Computed values

monoclinic Cu3Ag3Al2 in P21/m, #11, (2,2) superlattice
functional: r²SCAN
mass per unit volume: 8.153 g/cm³
nearest-neighbor distance averaged over all atoms: 2.601 Å
lattice constant a: 4.771 Å
lattice constant b: 5.501 Å
lattice parameter c: 8.818 Å
β (conventional cell): 90.05 °

triclinic Ca2LaScCu2Se6 in P-1, #2, (2,2) superlattice
functional: HSE
mass per unit volume: 4.940 g/cm³
nearest-neighbor distance averaged over all atoms: 2.673 Å
lattice constant a: 8.038 Å
lattice constant b: 8.318 Å
lattice parameter c: 8.896 Å
average distance between Sc and its 6 nearest neighbours: 2.764 Å

TaNbPd in P4/mbm, 1 + 1 superlattice
functional: r²SCAN
mass per unit volume: 12.11 g/cm³
nearest-neighbor distance averaged over all atoms: 2.658 Å
lattice constant a: 6.386 Å
lattice parameter c: 5.116 Å
average distance between Ta and its 15 nearest neighbours: 3.097 Å
average distance between Nb and its 15 nearest neighbours: 3.103 Å

monoclinic Ta2SnMoS6Se2 in Pm, #6, (1,1) superlattice
functional: r²SCAN+rVV10
mass per unit volume: 6.115 g/cm³
nearest-neighbor distance averaged over all atoms: 2.480 Å
lattice constant a: 5.929 Å
lattice constant b: 3.406 Å
lattice parameter c: 12.46 Å
β (conventional cell): 90.42 °

rhombohedral Ca4Cu3Ag3Ga2 in R-3m, #166, (1,1) superlattice
functional: r²SCAN
mass per unit volume: 5.707 g/cm³
nearest-neighbor distance averaged over all atoms: 2.802 Å
lattice constant a: 5.546 Å
lattice parameter c: 26.67 Å
average distance between Ag and its 6 nearest neighbours: 2.835 Å
average distance between Cu and its 6 nearest neighbours: 2.692 Å

tetragonal ordered Ta0.5Nb0.5MnNi2 in P4/mmm, #123, (1,1) superlattice
functional: r²SCAN
mass per unit volume: 10.09 g/cm³
nearest-neighbor distance averaged over all atoms: 2.606 Å
lattice constant a: 3.685 Å
lattice parameter c: 7.497 Å
average distance between Ta and its 12 nearest neighbours: 2.615 Å
average distance between Nb and its 12 nearest neighbours: 2.627 Å

orthorhombic ordered Ag2In0.5Ga0.5 in Amm2, #38, (1,1) superlattice
functional: r²SCAN
mass per unit volume: 9.497 g/cm³
nearest-neighbor distance averaged over all atoms: 2.869 Å
lattice constant a: 4.700 Å
lattice constant b: 8.786 Å
lattice parameter c: 5.216 Å
average distance between In and its 12 nearest neighbours: 2.964 Å

orthorhombic ordered Pb2CdSe1.5S1.5 in Pmmm, #47, (1,1) superlattice
functional: HSE
mass per unit volume: 7.402 g/cm³
nearest-neighbor distance averaged over all atoms: 2.861 Å
lattice constant a: 4.141 Å
lattice constant b: 5.996 Å
lattice parameter c: 12.53 Å
average distance between S and its 6 nearest neighbours: 2.964 Å